Q: What does DFT-HSE06 give for the (11-20) surface of CaMg2AsSb [P3m1] (9.0 Å thick layer)?
A: The surface energy is 0.71 J/m2.

Q: What does DFT-PBEsol give for a neutral La interstitial in La3SeS2 [P-3m1] (24-atom cell, from the pure elements)?
A: The defect formation energy is 4.83 eV.

Q: What does DFT-r2SCAN give for Mn substituting for Mo (next to 2 Cu, 8 Mo and 4 Ru) in Mo2RuCu [P4mm] (1 in 16)?
A: The density of states within about 0.4 eV of the Fermi level is 0.900 states/eV per atom, the spin polarisation near the Fermi level is -0.31 %, the net spin moment of the cell is 1.885 μB and the largest spin moment on one atom is 3.282 μB.

Q: What does DFT (LDA) give for a substitutional N impurity at the S site (site 1 of 2) in Y4CS3 [I4/mmm] (1/12 substitution)?
A: The density of states within about 0.4 eV of the Fermi level is 0.272 states/eV per atom.